## HgPd2PtO6 (Cmmm)
r²SCAN results
mean Bader atomic volume of mercury: 16.4 Å^3
mean Bader atomic volume of palladium: 11.4 Å^3
mean Bader atomic volume of platinum: 16.9 Å^3
mean Bader atomic volume of oxygen: 10.2 Å^3

## IrW2B2 (Immm)
r²SCAN results
interband imaginary permittivity ε″ at 0.5 eV: 51
interband imaginary permittivity ε″ at 0.75 eV: 45
interband imaginary permittivity ε″ at 1 eV: 45
interband imaginary permittivity ε″ at 1.25 eV: 35
interband imaginary permittivity ε″ at 1.5 eV: 35
interband imaginary permittivity ε″ at 2 eV: 29

## Sn4AuPd2 (C2/m)
r²SCAN results
ω_p: 5.94 eV
√⟨v_F²⟩: 9.30 ×10⁵ m/s
electrical resistivity times electron MFP: 13.5 ×10⁻¹⁶ Ω m²
lowest Drude plasma frequency: 4.61 eV
ħω_p (max): 7.01 eV
resistivity × MFP along the best axis: 10.2 ×10⁻¹⁶ Ω m²

## C9H7NS2 (P21/c)
r²SCAN+rVV10 results
E_hull: 187 meV atom⁻¹
energy of cohesion: 5.07 eV per atom
volumetric mass density: 1.52 g/cm3

## Ir4RhCo3 (Pmma)
r²SCAN results
N(E_F) with SOC: 0.98 per eV per atom
atomisation energy per atom including spin-orbit effects: 5.54 eV per atom

## C8H10O4 (P-1)
r²SCAN+rVV10 results
m_e* at 13° from the (100) plane normal: 0.68 m_e
electron m* at 10° relative to the c axis: 3.9 m_e
m_e* at 12° from the (010) plane normal: 10 m_e

## MnMg7 (P-6m2)
r²SCAN results
enthalpy of formation: 0.0 eV per atom

## MgCoRuP2 (I-4m2)
r²SCAN results
EFG V_zz (P): 1.48 ×10²¹ V/m²
EFG asymmetry parameter η at the P site: 0.93